Simulation summary

- trigonal AlAsO$_{4}$(0001)/hexagonal MoSe$_{2}$(0001) stack: r2SCAN+rVV10 W$_{sep}$ 0.290 J/m^2, minimum distance across the interface d$_{min}$ 2.88 angstrom, interface dipole 0.374 eV
- cubic BN(110)/rhombohedral Sb$_{2}$Te$_{3}$(0001) stack: r2SCAN+rVV10 W$_{sep}$ 0.349 J/m^2, minimum distance across the interface d$_{min}$ 3.23 angstrom, interface dipole 0.227 eV
- SnSe(100) [Pnma]/monoclinic LaVO$_{4}$(001) stack: r2SCAN+rVV10 W$_{sep}$ 0.410 J/m^2, minimum distance across the interface d$_{min}$ 2.51 angstrom, interface dipole -0.0269 eV
- film of orthorhombic CaPtO$_{3}$(110) on tetragonal CuGaS$_{2}$(110): r2SCAN+rVV10 with HSE06 band edges valence band step from the substrate to the film -0.436 eV, conduction band step from the substrate to the film 0.489 eV